Computed values

Task: estimate the PBEsol on r2SCAN+rVV10 geometries result for a free-standing (100) film of 6 cation layers cut from body-centred tetragonal (P42/mnm) ZnO (indexed on a 5.5 × 5.5 × 3.3 Å cell, 2×1 cell, with 2 H2O taken up on each face per 36 Å² cell) (remark: not checked against measurements).
Answer: E − E(bulk P63mc wurtzite + free H₂O) at 0 K 24.0 meV per cation and energy of the bulk phase the film was cut from, relative to bulk wurtzite (P63mc) 61.9 meV per cation

Task: estimate the DD-PBE0 on HSE06 geometries result for Ca incorporated on the Hf sublattice paired with W incorporated on the Hf sublattice (CaHf–WHf) in baddeleyite-type HfO₂ (charge +1, spin 1/2, about C1 symmetry, nucleus: W with 7 O at 1.81 to 2.30 Å, part of the defect, 3.76 Å from the atom with the most spin) (remark: this charge is never the stable one).
Answer: Voronoi atomic spin population ρ -0.001 electrons

Q: What does HSE06 give for Rh incorporated on the Ga sublattice (RhGa) in GaN (charge 0, spin 1, about C3v symmetry, nucleus: N with 3 Ga at 1.96 Å and 1 Rh at 1.99 Å, 1.99 Å from the atom with the most spin)?
A: The ¹⁴N isotropic hyperfine coupling constant is -1.26 MHz, the nitrogen-14 anisotropic hyperfine parameter (A∥ − a)/2 is -1.40 MHz, the quadrupolar coupling constant C_Q for nitrogen-14 is 2.30 MHz, the asymmetry parameter of the electric-field-gradient (EFG) tensor is 0.00, the Voronoi atomic spin population ρ is 0.004 electrons and the atomic s spin population ρ_s (PAW sphere) is -0.001 electrons.

Task: estimate the RPBE//r2SCAN+rVV10 result for the etch step *NH2 + *NH → *N + NH3(g) (NH3 forming from NH2 and a neighbouring NH; once the site has reacted with 3 HF) on bare TiN(100) (1.16 nm² cell) (remark: not checked against measurements; a higher saddle may lie on the way; its electronic state is in doubt; the initial surface may have a lower form; the reference surface relaxed to a lower form; the saddle covers only a later part of the step).
Answer: ΔE‡ 0.68 eV

Q: What does RPBE//rev-vdW-DF2 give for the reaction Mo((CH3)3CN)2Cl2* → Mo((CH3)3CN)2Cl* + Cl* on Mo(110) precovered with 11.4 O per nm² (1.75 nm² cell) (remark: the layer rearranges into a higher form than its reference, and a lower one may exist; it may split as it lands; the layer has a lower arrangement that the search missed; the barrier may be too high, as the path starts above the reactants' lowest state; the reactant is unbound in this method, so this means little)?
A: The transition-state energy relative to the adsorbed reactant is 0.45 eV.

Task: estimate the PBEsol result for Fe_3 on the α-cristobalite SiO₂(101) surface, surface F concentration 4.9 nm⁻² (lowest-lying isomer found, unreacted with the support) (remark: the same calculation in r2SCAN+rVV10 missed its lab check; rests on an intact structure that is metastable against reacting with the surface; a cluster changed between flat and heaped in this method; the flat form isn't level).
Answer: binding energy per atom relative to isolated adatoms (positive = bound) 2.31 eV, E_detach (one atom to an isolated adatom) 3.46 eV, formation energy per atom with respect to bulk metal 3.25 eV and average binding energy per atom of the supported cluster, free-atom reference (positive = bound) 2.40 eV

Q: What does r2SCAN with semicore states give for a Ga atom (bonded to 4 O at 1.85 to 1.89 Å) (the higher in coupling of 2 such) in a-InGaO (In:Ga = 1:1) (quenched sample no. 5, free of defects) (remark: such values missed their lab check; a learned potential made the glass)?
A: The C_Q(⁷¹Ga) is 24.5 MHz.

Task: estimate the harmonic transition-state theory on RPBE//rev-vdW-DF2 result for the reaction CH3CH2I* → CH3CHI* + H* on Ru(0001) precovered with 3.1 Me-amd per nm² (1.59 nm² cell, Me-amd: N,N'-dimethylacetamidinate) (remark: the barrier may be too high, as the path starts above the reactants' lowest state; further bonds break past the saddle).
Answer: log10 k_b (s⁻¹ per site, unit coverages) at 300 °C 9.7 and log10 of the reactive sticking probability at 300 °C, assuming no blocking by the layer -34.4